First-principles data

PdNi (space group #221) by rSCAN (remark: doubtful: it includes the strain energy of another functional's geometry) -> energy relative to the C2/m phase 39.77 meV atom⁻¹
Si7Ge4Sn3 (space group #8), +3.6% biaxial strain in the (010) plane by PET-OMat-S (machine-learned potential) -> energy difference ΔE with respect to the unstrained lattice 25.40 meV atom⁻¹, ⟨σ_∥⟩ (tension positive) 4.429 GPa
MgZnSiO4 (space group #74) by MACE-MPA-0 (machine-learned potential) -> lowest Γ-point phonon frequency excluding acoustic modes (imaginary reported as negative) 89.13 1/cm
InAlO3 (space group #155), -2.25% biaxial strain in the (11-20) plane by mBJ -> hole effective mass (harmonic mean over directions) 1.422 m0
PbCl2, sheet by LDA -> electron affinity 4.41 eV
K4AgAuBi2 (space group #12) by LAK -> hole effective mass (harmonic mean over directions) 1.253 m0
ZnHgSSe (space group #25) by PBEsol -> volume 23.8 Å3/atom
In7N5As2 (space group #160) by PET-OMAD-S (machine-learned potential) -> formation energy per atom 0.10 eV atom⁻¹